At the DFT-HSE06 level, the As_Si-Pt_Si complex in c-elemental silicon (charge -1, spin 1, about C3v symmetry, nucleus: Si with 3 Si at 2.34 to 2.36 Å and 1 As at 2.37 Å, 3.88 Å from the atom with the most spin, mean of 3 alike) (remark: the ground state is unsure; sensitive to the k-mesh) shows a net spin on the atom (in its Voronoi cell) of 0.022 electrons, a net s spin on the atom (in its PAW sphere) of 0.002 electrons, a net p spin on the atom (in its PAW sphere) of 0.007 electrons and a net d spin on the atom (in its PAW sphere) of 0.001 electrons.